Within ωB97X-D3(BJ), gaseous Si(OH)3(OMe)⁺ (doublet, cation of: trihydroxy(methoxy)silane) is found to have a shortest Si-O distance (center to ligand) of 1.593 Å, a longest Si-O distance (center to ligand) of 1.802 Å, a smallest O-Si-O angle of 99 degrees and a largest O-Si-O angle of 118 degrees.
Within ωB97X-D3(BJ), gaseous Si(OH)(OtBu)3 (name: tris(tert-butoxy)(hydroxy)silane) is found to have a shortest Si-O distance (center to ligand) of 1.626 Å, a longest Si-O distance (center to ligand) of 1.645 Å, a smallest O-Si-O angle of 105 degrees and a largest O-Si-O angle of 115 degrees.
Within ωB97X-D3(BJ), gaseous Si(OEt)2⁻ (doublet, anion of: diethoxosilicon) (remark: more diffuse functions might bind the anion more; the ion is at best metastable) is found to have a shortest Si-O distance (center to ligand) of 1.719 Å, a longest Si-O distance (center to ligand) of 1.745 Å and a O-Si-O angle of 96 degrees.
Within ωB97X-D3(BJ), gaseous SiOF(OH)⁻ (doublet, anion of: fluoro(hydroxo)oxosilicon) is found to have a shortest Si-O distance (center to ligand) of 1.556 Å, a longest Si-O distance (center to ligand) of 1.701 Å, a Si-F distance of 1.651 Å, a smallest F-Si-O angle of 100 degrees, a largest F-Si-O angle of 118 degrees and a O-Si-O angle of 115 degrees.